formula & symmetry & case & theory & remark & result \\
\hline
OsAl & Pm-3m & Mn in solid solution, rich limits from the elemental reference phases or the onset of spontaneous vacancy formation, neglecting secondary compound phases & RPBE on r²SCAN geometries & the same calculation in r2SCAN missed its lab check & equilibrium activation energy for diffusion by the Al vacancy mechanism, relative to its most stable site (Os-rich limit) 6.59 eV; Al-rich equilibrium activation enthalpy of diffusion via V_Al, with its most stable site as the zero of energy 8.57 eV \\
niobium trialuminide (NbAl$_{3}$) & I4/mmm & V in solid solution, rich limits from the elemental reference phases or the onset of spontaneous vacancy formation, neglecting secondary compound phases & DFT (r2SCAN) & this method missed its lab check; this route is in doubt & equilibrium activation energy for diffusion by the Al vacancy mechanism, relative to its most stable site (Nb-rich limit) 2.90 eV; Al-rich equilibrium activation enthalpy of diffusion via V_Al, with its most stable site as the zero of energy 5.98 eV \\
ScAl & Pm-3m & Pd in solid solution, rich limits from the elemental reference phases or the onset of spontaneous vacancy formation, neglecting secondary compound phases & DFT (r2SCAN) & this method missed its lab check; this route is in doubt & equilibrium activation energy for diffusion by the Al vacancy mechanism, relative to its most stable site (Sc-rich limit) 3.03 eV; Al-rich equilibrium activation enthalpy of diffusion via V_Al, with its most stable site as the zero of energy 4.84 eV \\
platinum dialuminide (PtAl$_{2}$) & Fm-3m & Ge in solid solution, rich limits from the elemental reference phases or the onset of spontaneous vacancy formation, neglecting secondary compound phases & PBEsol on r²SCAN geometries & the same calculation in r2SCAN missed its lab check & equilibrium activation energy for diffusion by the Al vacancy mechanism, relative to its most stable site (Pt-rich limit) 2.24 eV; Al-rich equilibrium activation enthalpy of diffusion via V_Al, with its most stable site as the zero of energy 4.88 eV \\